Simulation summary

Task: estimate the r2SCAN+rVV10 result for Fm-3m PbS(100) on Fm-3m SrS(100).
Answer: work of separation W$_{sep}$ 0.930 J/m2, shortest distance across the interface 2.97 Å and interfacial dipole energy 1.11 eV

Task: estimate the r2SCAN+rVV10 result for cubic Xe(100) on rhombohedral Ba$_2$NF(10-14).
Answer: work of separation W$_{sep}$ 0.148 J/m2, shortest distance across the interface 3.60 Å and interfacial dipole energy -0.212 eV

Task: estimate the r2SCAN+rVV10 result for SiC(110) [F-43m] on cubic AlP(110).
Answer: work of separation W$_{sep}$ 2.46 J/m2, shortest distance across the interface 1.91 Å and interfacial dipole energy 0.309 eV

Task: estimate the r2SCAN+rVV10 result for two-layer CdInGaS$_4$ (remark: this method failed a lab check: work of separation).
Answer: ideal work of separation 0.260 J/m2

Q: What does r2SCAN+rVV10 give for Fm-3m ThO2(110) on F-43m SiGe(110), fit 2?
A: The work of separation W$_{sep}$ is 0.725 J/m2, the shortest distance across the interface is 1.80 Å and the interfacial dipole energy is -2.13 eV.

Q: What does DFT-r2SCAN give for Cd$_2$In$_3$Sn$_3$O$_{12}$ in R3, No. 146 (ISPIN = 1)?
A: The cell volume per atom is 13.1 Å³/atom.

Task: estimate the r2SCAN+rVV10 result for the TaS$_2$–monolayer GaS interface.
Answer: work of adhesion W$_{adh}$ for rigid separation 0.250 J/m2, interfacial spacing 3.34 Å, contact work function 6.13 eV and ΔE$_{vac}$ on adding the sheet -0.241 eV

Task: estimate the DFT-r2SCAN result for Ta2Ni3Ge in P63/mmc.
Answer: cell volume per atom 13.2 Å³/atom

Task: estimate the r2SCAN+rVV10 result for P4/nmm LaOBr(001) on P3121 Se(10-10).
Answer: work of separation W$_{sep}$ 0.225 J/m2, shortest distance across the interface 3.44 Å and interfacial dipole energy 0.110 eV

Q: What does r2SCAN+rVV10 with HSE06 band edges give for I4/mcm CuAl2(211) on F-43m GaP(110), fit 2 (remark: this method failed a lab check: a barrier's change between two metals on one substrate)?
A: The n-type Schottky barrier is 1.30 eV and the p-type Schottky barrier is 0.908 eV.

Q: What does r2SCAN+rVV10 give for 3C-Ag(100) on orthorhombic LaLuO$_3$(001), coincidence cell 4?
A: The shortest distance across the interface is 2.26 Å and the interfacial dipole energy is 1.14 eV.

Task: estimate the DFT-r2SCAN result for the (211) face of Er$_2$RuIr in P4/mmm, No. 123.
Answer: γ$_{surf}$ 1.99 J/m2

Task: estimate the DFT-r2SCAN result for Ti2GaN in P63/mmc.
Answer: magnetization M 0.00 μ_B/atom

Task: estimate the DFT-r2SCAN result for ZnIn$_2$SnN$_4$ in Pmn2$_1$, No. 31.
Answer: cell volume per atom 14.5 Å³/atom

Task: estimate the r2SCAN+rVV10 result for P-3m1 NiTe2(0001) on P42/mnm SnO2(100) (remark: this method failed a lab check: work of separation).
Answer: work of separation W$_{sep}$ 0.473 J/m2

Task: estimate the r2SCAN+rVV10 result for Rh(111)/MgCO$_3$(10−14) (remark: this method failed a lab check: a work of adhesion's change between two substrates).
Answer: work of separation W$_{sep}$ 0.660 J/m2, work of adhesion (limited to the metal's work of cohesion) 0.665 J/m2 and Young contact angle θ$_Y$ 139 deg

Task: estimate the r2SCAN+rVV10 result for I4/mmm Ca4Sb2O(001) on Pm-3m Ca3BiN(110).
Answer: work of separation W$_{sep}$ 0.604 J/m2, shortest distance across the interface 3.03 Å and interfacial dipole energy 0.883 eV

Task: estimate the r2SCAN+rVV10 result for Fm-3m NaCl(100) on Fm-3m CeO2(110), fit 2.
Answer: work of separation W$_{sep}$ 0.400 J/m2, shortest distance across the interface 2.47 Å and interfacial dipole energy 0.431 eV

Q: What does r2SCAN+rVV10 with HSE06 band edges give for cubic BaO(100) on tetragonal SrS$_2$(001)?
A: The VBO (film relative to the substrate) is 1.24 eV and the CBO (film relative to the substrate) is 2.09 eV.

Q: What does r2SCAN+rVV10 give for tetragonal MgF$_2$(100) on monoclinic AlNbO$_4$(20-1)?
A: The work of separation W$_{sep}$ is 0.493 J/m2, the shortest distance across the interface is 2.08 Å and the interfacial dipole energy is 0.632 eV.

Q: What does r2SCAN+rVV10 with HSE06 band edges give for cubic KCl(100) on m-LaVO$_4$(001)?
A: The VBO (film relative to the substrate) is 0.350 eV and the CBO (film relative to the substrate) is 1.83 eV.

Q: What does DFT-r2SCAN give for RbC$_9$ in C2/m, No. 12?
A: The −ΔE for reaction with Mg(s) is 0.00 eV per Mg atom and the first-step mass gain due to Mg uptake is 0.0 %.

Task: estimate the r2SCAN+rVV10 result for B1 LiF(100) on tetragonal Ba$_3$TiS$_5$(001).
Answer: work of separation W$_{sep}$ 0.308 J/m2, shortest distance across the interface 2.40 Å and interfacial dipole energy -0.476 eV

Q: What does r2SCAN+rVV10 with HSE06 band edges give for R-3m Sb2Te3(0001) on P63/mmc TlInS2(0001)?
A: The VBO (film relative to the substrate) is -0.216 eV and the CBO (film relative to the substrate) is -0.788 eV.